Calculated properties

atomic Si adlayer on Ir(100), cell cross-section 1.19 nm^2
functional: rev-vdW-DF2
work function Φ at 0.8 nm⁻²: 5.65 eV
average Bader charge per adsorbate at a coverage of 0.8 nm⁻²: 0.86 e
work function Φ at 2.5 nm⁻²: 5.38 eV
average Bader charge per adsorbate at a coverage of 2.5 nm⁻²: 0.86 e
work function Φ at 5.0 nm⁻²: 5.00 eV
average Bader charge per adsorbate at a coverage of 5.0 nm⁻²: 0.89 e

wurtzite-structure GaN containing 37.5 at.% zinc and 12.5 at.% molybdenum relative to total cations, σ = 0, single SQS configuration, Ga₂₄Zn₁₈Mo₆N₄₈
functional: LDA
remark: the same calculation in HSE06 missed its lab check; a structure has almost no gap, so the k-mesh may be too coarse
computed energy band gap (counting any defect levels): 0.00 eV

clean bixbyite In₂O₃(111) surface, F atom (in F5W; bonded to W; F-W 1.88 Å) of reacted WF6 (split into F5W (on In and O) and F (on In)), adsorbed at an areal density of 0.56/nm²
functional: PBEsol ΔSCF on r²SCAN+rVV10 geometries
remark: its lab check passed, but had no case like this; other products may be lower; less sure, as electrons probably drifted into a level that the hole pulls down
F 1s binding energy (referenced to the vacuum level of the adsorbate-free surface, calibrated to one measured line): 690.27 eV

regular Si-Si bond with added H and NH2 near the interface of nitrided SiO2 on Si(001), at a depth of 1.2 Å in the Si from interface 1
functional: HSE
remark: one site in one model; one charge is only metastable; a lower structure may be missing; this method missed its lab check
(+2/0) charge transition level above the Si VBM: -0.19 eV
(+1/0) charge transition level above the Si VBM: -0.62 eV

amorphous indium gallium zinc oxide with an atomic ratio of In:Ga:Zn = 2:1:3, O atom (neighbours Zn at 1.83 Å (which has 3 O), Zn at 1.96 Å (4 O), Zn at 2.02 Å (4 O), In at 2.40 Å (6 O); 2.82 Å from the defect) at an O vacancy (charge +2; the missing O was bonded to 1 Ga and 3 Zn; nearest metals Zn at 2.2 Å, Ga at 2.2 Å, Zn at 2.2 Å, Zn at 2.6 Å and Ga at 3.2 Å), broadened by 1 eV, energy scale aligned to the experimental peak of ZnO
functional: r²SCAN with a full core hole
remark: such values missed their lab check; a learned potential made the glass; includes a lasting rearrangement of the glass
O K-edge XAS peak position (5th of 5 peaks): 546.1 eV

monoclinic HfO₂ (space group P2₁/c), F–Ti complex (FO–TiHf), 3-coordinate O site, mean O–Hf bond length 2.08 Å, spin-only moments 1 μB (charge 0) and 2 μB (charge -1)
functional: HSE
remark: such barriers missed their lab check, and real ones can be far lower
height of the crossing point above the initial-state minimum in the configuration coordinate diagram, electron capture at q = 0: 0.01 eV
Marcus electron-capture barrier, q = 0: 0.01 eV

zinc-blende Si₀.₅Ge₀.₅, B–F complex (B(Si)–Fᵢ), an ordered alloy, charge -1, spin 1/2, about C3v symmetry, nucleus: Si with 4 Ge at 2.40 to 2.41 Å, 3.83 Å from the atom with the most spin, mean of 3 alike
functional: r²SCAN on HSE06 geometries
remark: this charge is never the stable one; probably depends on the cell's size
atomic spin population (Voronoi partitioning): 0.006 electrons

clean Mo(110) surface, band of the antisymmetric Mo-O stretch of O bonded to three Mo (the higher in wavenumber of 2 such; one mode per cell) at the reacting site after the step OH* → O* + H* (earlier: OH is adsorbed alone), supercell cross-section 1.1 nm²
functional: r²SCAN+rVV10
remark: not checked against measurements; the product may have lower forms
surface-normal component of the infrared intensity per cell: 0.0 km/mol

amorphous Ga-Zn-O with Ga:Zn = 5:1, O atom (bonded to 3 Ga; 2.95 Å from the defect) at an O vacancy holding one H (charge +1; as H on metal; the missing O was bonded to 3 Ga; nearest metals Ga at 1.7 Å, Ga at 1.8 Å, Ga at 2.6 Å, Ga at 3.3 Å and Ga at 3.4 Å)
functional: r²SCAN
remark: not checked against measurements; a learned potential made the glass; includes a lasting rearrangement of the glass; without the cell's charged background, about 0.2 eV higher per unit of positive charge; with the core hole its sign may differ
initial-state O 1s binding energy relative to the average for oxygen in the defect-free film: 0.39 eV
O 1s binding energy shift without final-state effects, relative to the same atom in the absence of the defect: 0.19 eV

alpha-quartz SiO₂, Pb on the Si site (PbSi), charge -1, spin 1/2, about C1 symmetry, nucleus: O with 1 Si at 1.57 Å and 1 Pb at 2.11 Å, 2.11 Å from the atom with the most spin
functional: r²SCAN on HSE06 geometries
remark: in a test radical the isotropic part was over 25% off the all-electron value
¹⁷O A_iso: -64.8 MHz
axial component of the ¹⁷O hyperfine tensor, (A∥ − A_iso)/2: -9.82 MHz

the reaction Sc(N(CH3)2)3* → Sc(CH3NCH2)(N(CH3)2)2* + H* on Al/Sc-terminated Al3Sc(111) precovered with 3.4 CH3CH(CH2)CH3 per nm², 2.03 nm² cell
functional: optB88-vdW//rev-vdW-DF2
remark: the same calculation in rev-vdW-DF2 missed its lab check on clean surfaces' barriers
ETS − EIS, with the adsorbed reactant as initial state: 1.53 eV
ETS relative to the gas-phase reactant: 0.45 eV

4H-SiC (space group P63mc), Be on Si's site next to interstitial O, in its lowest form at each charge
functional: HSE
remark: not checked against measurements
lowest principal value of the elastic dipole tensor for q = -1, EF = E_VBM (positive = expansive): 4.5 eV
elastic dipole tensor, middle principal component, q = -1, EF at VBM, positive if the defect expands the lattice: 6.1 eV
maximum principal elastic dipole, charge -1, EF − E_VBM = 0 (positive for expansion): 25.1 eV

amorphous indium gallium zinc oxide with an atomic ratio of In:Ga:Zn = 3:2:1, O atom (neighbours Ga at 1.81 Å (which has 4 O), In at 2.07 Å (5 O), In at 2.13 Å (6 O); 3.73 Å from the defect) at an O vacancy (charge 0; the missing O was bonded to 2 In, 1 Ga and 1 Zn; nearest metals Ga at 1.5 Å, In at 2.1 Å, In at 2.6 Å, Zn at 2.9 Å and Zn at 3.0 Å), broadened by 1 eV, energy scale aligned to the experimental peak of ZnO
functional: r²SCAN with a full core hole
remark: not checked against measurements; a learned potential made the glass
σ_peak (O K-edge absorption, 1st of 2 peaks): 0.80 Mb
peak absorption cross section at the oxygen K edge (2nd peak out of 2): 0.71 Mb

S_N at an interfacial N dangling bond with three Ga back-bonds in Al₂O₃/GaN(0001), at a depth of 1.2 Å in GaN, measured from interface 2 between its N face (0001̄) and Al₂O₃
functional: r²SCAN
remark: one site in one model; not checked against measurements
passivation reaction energy (negative if exothermic) exchanging atoms with orthorhombic S8 and N2 molecules (Fermi level at mid-gap of GaN): -1.63 eV

gas-phase protolysis WH2Cp2 + CH3SH → WH(CH3S)Cp2 + H2
functional: PBE0-D3(BJ)//ωB97X-D3(BJ)
remark: the same calculation in ωB97M-V missed its lab check on transition metals' reaction enthalpies
heat of reaction ΔH at 298 K: -28.9 kJ/mol

the reaction SiH3* → SiH2* + H* on Ru/Si-terminated CsCl-type RuSi(110) precovered with 14.4 Si per nm², 0.97 nm² cell
functional: optB88-vdW//rev-vdW-DF2
remark: the same calculation in rev-vdW-DF2 missed its lab check on clean surfaces' barriers; the surface itself rearranges; the barrier may be too high, as the path starts above the reactants' lowest state
ETS − EIS, with the adsorbed reactant as initial state: 0.97 eV
reverse activation barrier from the separately adsorbed products: 1.11 eV

step AlH(CH₃)₂Cl* → AlH(CH₃)Cl* + CH₃* on the (001) surface of η2-CuAl (b < c < a) with Al/Cu termination
functional: r²SCAN+rVV10//rev-vdW-DF2
remark: this method puts whole depositions too far uphill
reaction energy relative to isolated adsorbed species, without coadsorbate interactions: -0.42 eV

aqueous oxidation of the Ge-Ge bond of Ge(OH)2-Ge on an edge of a ten-atom cage cut from germanium and capped with H, as on a (100) face (a cluster model of germanium) by HO2⁻, 3 more waters included explicitly, 1 mol dm⁻³ etchant, oxidation proceeds stepwise
functional: LC-ωPBE-D3(BJ)/SMD//B3LYP-D4
remark: this method missed its lab check; ωB97M-V's barriers for Ge and SiGe are far above those from measured etch rates
Gibbs free energy barrier at 25 °C (largest rise from the reactants or any preceding minimum): 94.0 kJ/mol
log10 of the Eyring rate constant per bond (s⁻¹) at 25 °C and 1 M etchant: -3.7

amorphous In-Zn oxide (In:Zn = 1:1), Zn atom (bonded to 4 O; 2.87 Å from the defect) at an O vacancy with one H 4.6 Å away (charge -1; as H on metal; the missing O was bonded to 3 In and 1 Zn; the metals nearest to the vacant site are In at 1.7 Å, In at 2.3 Å, In at 2.5 Å, In at 2.5 Å and Zn at 3.5 Å)
functional: HSE06 on r²SCAN geometries
remark: such values missed their lab check; a learned potential made the glass; it may ionize in a larger cell; metals trap two of the electrons, and in HSE06 such forms are almost never as stable as charge +1
C_Q (e²qQ/h) of ⁶⁷Zn: 29.4 MHz

W interstitial in a-HfAl₂O₅, charge state +4, averaged over cells
functional: r²SCAN
remark: a learned potential made the glass
W Bader charge, initial configuration of migration: 2.35 e
M_tot (initial state of migration): 0.0 μ_B
dNN(W) in the initial state of migration: 1.81 Å
strain energy of the glass in the initial state of migration: 10.62 eV

solid Bi(C5H9O)3 (C5H9O has SMILES CC(C)=CC[O-]), molecules joined by long bonds, space group P21/c, 4 formula units per primitive cell
functional: rev-vdW-DF2
remark: the crystal's bond lengths may be wrong, to judge by measurements
average bismuth–oxygen bond length: 2.242 Å
shortest intermolecular O···O distance: 2.74 Å
smallest intermolecular C–H separation: 2.72 Å
shortest intermolecular H···H distance: 2.24 Å
smallest intermolecular Bi–O separation: 2.47 Å

the reaction SiIN(C(CH3)(NCH3))(CH3)* → Me-amd* + SiI* on Ni/Si-terminated NiSi(010) (axes b < a < c), Me-amd: N,N'-dimethylacetamidinate
functional: harmonic transition-state theory on r²SCAN+rVV10//rev-vdW-DF2
remark: the same calculation in rev-vdW-DF2 missed its lab check on barriers; the barrier may be too low, as DFT didn't follow the whole path
log10 of the forward rate coefficient in s⁻¹ at 200 °C: 9.8
log10 of the forward rate coefficient in s⁻¹ at 300 °C: 10.2
log10 of the forward rate coefficient in s⁻¹ at 400 °C: 10.5
lg(k_rev/s⁻¹) at 300 °C, site-normalised, unit coverages: 4.7

pristine TiN(100), C atom (bonded to 2 F, and to N and Ti of the surface) of intact adsorbed CF2, adsorbed at an areal density of 0.86/nm²
functional: r²SCAN ΔSCF on r²SCAN+rVV10 geometries
remark: its lab check passed, but had no case like this
C 1s core-level binding energy relative to EF (calibrated against one experimental peak): 288.11 eV

anatase TiO₂, Fe on the Ti site (FeTi), total spin moment of 3 μB in the +1 charge state and 4 μB in the 0 charge state
functional: HSE
remark: the same atoms are lower as another defect; the host also self-traps holes; such barriers missed their lab check, and real ones can be far lower
classical hole capture barrier at charge 0 from the configuration coordinate diagram: 0.00 eV
Marcus-theory energy barrier to hole capture, initial charge 0: 0.00 eV

ordered In₀.₂₅Al₀.₇₅P (space group P4̄3m), Se on the P site (SeP), atomically ordered alloy
functional: HSE06 + a hydrogenic model with r²SCAN's band mass
remark: the host's gap may be too narrow; this method missed its lab check
donor level (+/0) above Ev: 2.32 eV
donor level (+/0) below Ec: 0.08 eV

h-BN, B-on-N antisite defect (BN), total spin moment of 1 μB in the -1 charge state and 0 μB in the -2 charge state
functional: DD-r²SCAN
remark: such values missed their lab check
reorganisation energy λ for q = -1, starting at the q = -2 equilibrium geometry: 1.32 eV
reorganisation energy λ for q = -2, starting at the q = -1 equilibrium geometry: 0.89 eV

B at the Σ5 (001) twist grain boundary in bcc W, interstitial, 1.99 solute atoms per nm²
functional: r²SCAN + Landauer transport
remark: this method missed its lab check on pure metals' clean boundaries; may not be converged
excess specific resistance relative to the clean boundary: -0.010 fΩ m²
AR: 2.00 fΩ m²
average electron reflection coefficient: 63.9 %
Landauer conductance per unit cross-sectional area: 0.3189 ×10¹⁵ S/m²

bare β-Si3N4(10-10), C atom (in C5H7O2; bonded to H and 2 C) of reacted acetylacetone (enol) (split into C5H7O2 (on Si) and H (on N)), coverage 0.76 per nm²
functional: r²SCAN+rVV10
remark: other products may be lower
length of the C–H bond: 1.08 Å
smallest bonded C–C distance: 1.39 Å
length of the longest carbon–carbon bond: 1.40 Å
height above the topmost non-hydrogen atom of the adsorbate-free surface: 3.1 Å

ZrCl4 adsorbed on GaAs(100)-(2×2), ending in As dimers with one H each, coverage 0.78 per nm², intact
functional: r²SCAN+rVV10
length of the shortest adsorbate-to-surface Zr-As bond: 2.80 Å
largest Zr-Cl bond length change, adsorbed minus free molecule: 0.122 Å

2H-WSe₂, Nb–O complex (NbW–OSe), 2H polytype, at the measured lattice, charge -1, Cs symmetry, local vibrational mode: the highest of 5
functional: RPBE
harm. freq.: 500 cm-1

first-order saddle point on the gas-phase ligand-exchange pathway from BCl₂CH₃ + Al(CH₃)₃ to BCl(CH₃)₂ + Al(CH₃)₂Cl, on the S = 0 spin surface
functional: ωB97X-D3(BJ)
magnitude of the imaginary wavenumber: 242 cm-1
Hirshfeld group charge Q of the atoms originating from the first reactant: 0.12 e

AlH2(iPr-amd) adsorbed on Co(0001), iPr-amd: N,N'-diisopropylacetamidinate
functional: r²SCAN+rVV10//rev-vdW-DF2
remark: the same calculation in rev-vdW-DF2 missed its lab check on binding energies
Gibbs free energy change on adsorption (harmonic) at 400 °C and 10 Pa: -0.23 eV